Q: What does HSE06 on r²SCAN geometries give for an O atom (bonded to 1 Ga and 2 Zn; 3.57 Å from the defect) at an O vacancy (charge +2; the missing O was bonded to 1 Ga and 2 Zn; nearest metals Ga at 1.9 Å, Zn at 2.6 Å, Zn at 3.0 Å, Ga at 3.0 Å and Zn at 3.6 Å) in amorphous Ga-Zn-O with Ga:Zn = 1:2 (remark: such values missed their lab check; a learned potential made the glass)?
A: The ¹⁷O QCC (C_Q) is 3.39 MHz.

Q: What does r²SCAN on r²SCAN+rVV10 geometries give for an F atom (bonded to Si; 1.6 Å above the adsorbate-free surface's top heavy atom) of intact adsorbed SiF4 on (NH₂ + H)/Si(100)-(2×1) (one pair per dimer, all NH₂ on one side of the row) (coverage 0.85 per nm²)?
A: The initial-state Bader charge of F (no core hole) is -0.84 e, the final-state Bader charge of F, including the core-hole charge is -0.01 e and the adsorbate Bader electron gain in the core-hole state (overstates charge transfer) is 0.10.

Q: What does HSE06 on r²SCAN geometries give for an O atom (bonded to 2 In and 1 Ga; to 1 In and 2 Ga without the defect; 2.45 Å from the defect) at interstitial H (charge -1; as a hydroxyl; nearest metals Ga at 2.3 Å, Ga at 2.4 Å, Ga at 2.6 Å, Ga at 3.0 Å and In at 3.3 Å) in amorphous In-Ga-O with In:Ga = 1:2 (remark: such values missed their lab check; a learned potential made the glass; metals trap two of the electrons, and in HSE06 such forms are almost never as stable as charge +1)?
A: The ¹⁷O QCC (C_Q) is -5.08 MHz.

Q: What does hybrid DFT (HSE06) give for a defect pair of a Si monovacancy and an interstitial H atom (V_Si–Hᵢ) in alpha-quartz silica (net spin 1 μB at charge 0 and 0 μB at charge -1, in a metastable form at charge -1) (remark: such barriers missed their lab check, and real ones can be far lower)?
A: The classical electron capture barrier at charge 0 from the configuration coordinate diagram is 1.06 eV, the electron capture barrier from Marcus theory (initial charge state 0) is 0.27 eV, the hole capture barrier Eb (classical, CCD, initial charge state q = -1) is 1.12 eV and the Marcus barrier height for hole trapping at the defect with charge -1 is 0.41 eV.